AuGaO2 in R-3m
functional: LDA
density of electronic states g(E) within roughly 0.2 eV on either side of the Fermi level: 0.082 states/eV per atom

AlB2-type TaB2 in P6/mmm
functional: LDA
density of electronic states g(E) within roughly 0.2 eV on either side of the Fermi level: 0.330 states/eV per atom
average v_F: 8.871 10⁵ m/s

Nb2CSn in P6_3/mmc, constrained to the Nb2CAs lattice
functional: PBE+SOC
density of electronic states g(E) within roughly 0.2 eV on either side of the Fermi level: 0.300 states/eV per atom

CaF2-type cobalt disilicide, at 2 gigapascals
functional: r²SCAN
density of electronic states g(E) within roughly 0.2 eV on either side of the Fermi level: 0.318 states/eV per atom
average v_F: 7.907 10⁵ m/s
free-carrier plasma energy averaged over all directions: 6.590 eV
direction-averaged resistivity scaling figure of merit (ρ_0λ): 9.277 10⁻¹⁶ Ω m²
measured: CoSi2 (Fm-3m) at ambient pressure: plasma energy 5.8 eV (optical)

4H-elemental silver in P6_3/mmc, (0001)-plane biaxial strain: -4.5%, cell clamped out of plane
functional: LDA
density of electronic states g(E) within roughly 0.2 eV on either side of the Fermi level: 0.254 states/eV per atom
average v_F: 14.31 10⁵ m/s
⟨σ_∥⟩ (tension positive): -20.54 GPa

AgZn2 in I4/mcm
functional: PBEsol
density of electronic states g(E) within roughly 0.2 eV on either side of the Fermi level: 0.291 states/eV per atom

NiAs-type scandium monotelluride, uniaxially strained by +2.4% along [0001]
functional: r²SCAN
density of electronic states g(E) within roughly 0.2 eV on either side of the Fermi level: 0.722 states/eV per atom
average v_F: 3.608 10⁵ m/s
free-carrier plasma energy averaged over all directions: 3.168 eV
ω_p (basal plane): 2.784 eV
ω_p ∥ c: 3.823 eV
direction-averaged resistivity scaling figure of merit (ρ_0λ): 18.90 10⁻¹⁶ Ω m²

CuAl5 in P4/mmm
functional: LDA
density of electronic states g(E) within roughly 0.2 eV on either side of the Fermi level: 0.397 states/eV per atom

cobalt(II) telluride in P6_3/mmc
functional: r²SCAN
remark: doubtful
density of electronic states g(E) within roughly 0.2 eV on either side of the Fermi level: 0.716 states/eV per atom
average v_F: 3.269 10⁵ m/s
free-carrier plasma energy averaged over all directions: 4.576 eV
ω_p ∥ c: 5.090 eV

L12 scandium trialuminide
functional: PBEsol
density of electronic states g(E) within roughly 0.2 eV on either side of the Fermi level: 0.329 states/eV per atom
average v_F: 7.151 10⁵ m/s
free-carrier plasma energy averaged over all directions: 5.760 eV
direction-averaged resistivity scaling figure of merit (ρ_0λ): 13.11 10⁻¹⁶ Ω m²

TiGeSb in P4/nmm
functional: rev-vdW-DF2
density of electronic states g(E) within roughly 0.2 eV on either side of the Fermi level: 0.465 states/eV per atom

alpha-tin
functional: PBEsol
remark: doubtful
density of electronic states g(E) within roughly 0.2 eV on either side of the Fermi level: 0.068 states/eV per atom